Computed values

crystal  space group  case  functional  remark  result
cubic ScAgZn2 (110)  Fm-3m  slab thickness = 13.5 Å  r²SCAN+SOC  doubtful: it includes the strain energy of another functional's geometry  surface energy 1.3 J/m2
cubic RhPdZnGa  F-43m  -  DFT (PBEsol)  without LO-TO splitting  highest zone-center phonon frequency 202 cm-1
monoclinic Ti3SiO8  Pm  neutral oxygen vacancy (site 4 of 8), 24-atom simulation cell  DD-r²SCANH  -  theoretical widest gap near the Fermi level 3.464 eV; theoretical gap between filled and empty levels 2.510 eV; net spin moment of the cell 2 μB; largest spin moment on one atom 0.679 μB
triclinic CaAsP2  P-1  -  r2SCAN meta-GGA  -  lattice constant a 5.667 Å; lattice constant b 5.749 Å; lattice constant c 5.797 Å; density 3.448 g/cm³; mean distance to the nearest neighbour 2.412 Å; shortest distance between two atoms 2.186 Å
tetragonal Ba2AuSb  P4/mmm  barium-site calcium, on 1 of 16 sublattice sites  r2SCAN meta-GGA  -  density of states within about 0.4 eV of the Fermi level 0.323 states/eV per atom
rhombohedral CsLaTe2 (11-20)  R3m  slab thickness = 4.7 Å  r2SCAN meta-GGA  -  electron affinity 2.3 eV
Mg2CdZnTe4  Pmm2  neutral Te vacancy (next to 2 Cd and 2 Mg), 32-atom cell  HSE06 hybrid DFT  -  theoretical widest gap near the Fermi level 2.305 eV; theoretical gap between filled and empty levels 2.305 eV
Ir2PdNi  R-3m  -  r2SCAN meta-GGA  -  density of states within about 0.2 eV of the Fermi level 1.155 states/eV per atom; mean Fermi velocity 4.064 10⁵ m/s
hexagonal Hf3Nb3CoSb2  P-62m  -  r2SCAN meta-GGA  -  density of states within about 0.4 eV of the Fermi level 0.510 states/eV per atom; shear modulus (Hill average) 77.72 GPa; Young's modulus (Hill average) 199.8 GPa; elastic constant C11 262.1 GPa; elastic constant C12 120.1 GPa; elastic constant C13 97.13 GPa
CaPt7Bi2P2  I4/mmm  -  mBEEF  -  density of states within about 0.4 eV of the Fermi level 0.348 states/eV per atom
tetragonal MgScZr2 (110)  P4mm  slab thickness = 6.7 Å  r²SCAN+SOC  -  density of states within about 0.2 eV of the Fermi level 1.386 states/eV per atom
NbCrN  P4/nmm  Se substituting for N, 1 in 8  DFT (PBEsol)  -  substitution energy 4.5 eV
HfTiMo2N4  C2/m  -  DFT (PBEsol)  -  density of states within about 0.2 eV of the Fermi level 0.339 states/eV per atom; shear modulus (Hill average) 197.8 GPa; Young's modulus (Hill average) 490.5 GPa; Poisson's ratio (Hill average) 0.240; longitudinal speed of sound in a polycrystal 7.729 km/s; transverse speed of sound in a polycrystal 4.521 km/s
tetragonal Sr2Au4ZnSi3  P-4m2  -  N12  -  density of states within about 0.4 eV of the Fermi level 0.389 states/eV per atom
rhombohedral Cd4ZnSTe4  R3m  -  DFT (PBEsol)  -  bulk modulus 45 GPa
monoclinic Cd2Hg2Zn4Se7S  Pm  -  r2SCAN meta-GGA  doubtful: it includes the strain energy of another functional's geometry  formation energy -0.7 eV/atom